## gold(100)/SiC2N4(100)
r2SCAN+rVV10 results
shortest interatomic distance across the interface: 2.19 Å
interface dipole: -1.79 eV

## K on InAs(001)
r2SCAN with HSE06 band edges results
remark: this method failed a lab check: a barrier's change between two contacts on one III–V crystal; this method failed a lab check: a barrier's change between two nitrides or other such compounds on Si or Ge
electron injection barrier: -0.647 eV
hole injection barrier: 0.896 eV

## indium oxide (110)/SrMg2As2(10-11)
r2SCAN+rVV10 results
interface separation energy: 1.56 J/m2
shortest interatomic distance across the interface: 1.93 Å
interface dipole: 0.725 eV

## rhombohedral gallium oxide (0001)/silicon(111)
r2SCAN+rVV10 results
shortest interatomic distance across the interface: 1.73 Å

## TiMo7 [P4/mmm], (111) surface
r²SCAN results
E_vac − E_F: 3.99 eV

## Ba3Ti on amorphous HfO2
r²SCAN results
remark: a learned potential made the glass
separated-electrode WF: 2.40 eV

## gold(111)/KLaO2(10-14), fit 2
r2SCAN+rVV10 results
remark: this method failed a lab check: work of separation
interface separation energy: 0.750 J/m2

## Pnma PtSi(101) on P-3m1 CaCd2P2(0001)
r2SCAN+rVV10 results
remark: this method failed a lab check: work of separation
interface separation energy: 1.30 J/m2

## Fm-3m Cu(111) on R-3m Bi2Te2Se(0001)
r2SCAN+rVV10 results
remark: this method failed a lab check: work of separation
interface separation energy: 1.00 J/m2

## cadmium fluoride (111)/argon(111) heterointerface
r2SCAN+rVV10 with HSE06 band edges results
hole barrier from the film into the substrate: 1.23 eV
electron barrier from the substrate into the film: -3.95 eV

## Im-3m Na(110) on P63/mmc AlTi4N3(0001), fit 2
r2SCAN+rVV10 results
interface separation energy: 1.51 J/m2
shortest interatomic distance across the interface: 2.95 Å
work function difference (film minus the substrate): -1.93 eV

## RbHoS2(11-20)/silicon(111) heterointerface, fit 2
r2SCAN+rVV10 with HSE06 band edges results
remark: 4f levels left out
hole barrier from the film into the substrate: -2.07 eV
electron barrier from the substrate into the film: -0.0319 eV

## Pm(0001)/CdZnTe2(112) [zincblende (110)]
r2SCAN+rVV10 results
remark: this method failed a lab check: work of separation
interface separation energy: 1.76 J/m2

## calcium(111)/titanium(0001)
r2SCAN+rVV10 results
interface separation energy: 2.22 J/m2
shortest interatomic distance across the interface: 3.01 Å
work function difference (film minus the substrate): -1.51 eV

## praseodymium dihydride (110)/ScRh3(110)
r2SCAN+rVV10 results
interface separation energy: 3.57 J/m2
shortest interatomic distance across the interface: 1.71 Å
work function difference (film minus the substrate): -2.64 eV

## tantalum disulfide (0001)/Ba3As14(011) Schottky contact
r2SCAN+rVV10 with HSE06 band edges results
remark: this method failed a lab check: a barrier's change between two metals on one substrate
electron injection barrier: 1.14 eV
hole injection barrier: 0.619 eV

## bilayer with calcium hydroxide on top of mercuric iodide
r2SCAN+rVV10 with HSE06 band edges results
electron barrier from the bottom layer into the top layer: 2.92 eV

## silver(111)/strontium metaantimonate (10-11) Schottky contact
r2SCAN+rVV10 with HSE06 band edges results
remark: this method failed a lab check: a barrier's change between two metals on one substrate
electron injection barrier: 1.61 eV
hole injection barrier: 3.25 eV

## titanium nitride (100)/Ba5Sb4(100)
r2SCAN+rVV10 results
shortest interatomic distance across the interface: 3.04 Å
interface dipole: -1.14 eV

## BaCdSbF [P4/nmm]
an estimate of the branch point (r2SCAN+rVV10) results
branch-point energy relative to the valence band maximum: -0.36 eV

## Y0.5Bi0.5Sc0.75Lu0.25O3/KTa0.25Nb0.75O3 on Ba0.5Pb0.5Zr0.5Ge0.5O3(001)
a dielectric-dependent hybrid with spin–orbit coupling results
remark: this method failed a lab check: barrier for electrons
electron barrier from the first layer into the second layer: -1.87 eV

## I4/mmm Bi2O2Se(103) on F-43m InP(110)
r2SCAN+rVV10 with HSE06 band edges results
hole barrier from the film into the substrate: -0.172 eV
electron barrier from the substrate into the film: -0.606 eV

## P42/mnm MgF2(100) on Pm-3m TlBr(110)
r2SCAN+rVV10 results
interface separation energy: 0.239 J/m2
shortest interatomic distance across the interface: 2.70 Å
interface dipole: 0.418 eV

## I4/mmm Mn2Au(001) on R-3m MgAl2Se4(0001), fit 2
r2SCAN+rVV10 results
shortest interatomic distance across the interface: 2.43 Å
interface dipole: 0.476 eV